Calculated properties

Within WC, the (1 1 0) surface plane of In1 N5 Sc4 (I4/mmm, No. 139) (9.0 Å film) is found to have a CBM depth below vacuum of 2.82 eV.
In experiments on unstrained Hf2Cu (MoSi2 type, I4/mmm), a = 3.17, c = 11.133 Å. C11b Hf<sub>2</sub>Cu (under -0.8% of biaxial strain in the (001) plane) was studied in PBEsol, where its lattice parameter along the a axis equals 3.109 Å and its c equals 11.12 Å.
In2 P1 Sb1 (Cm, No. 8) was studied in PET-MAD-S 1.6 (machine-learned potential), where its bulk modulus B<sub>0</sub> equals 53 GPa.
Within PBEsol, a neutral nitrogen-on-carbon antisite (N<sub>C</sub>) in C1 N1 Ta1 Ti1 (R3m, No. 160) (28-atom cell, from the pure elements) is found to have a defect formation energy of -1.27 eV.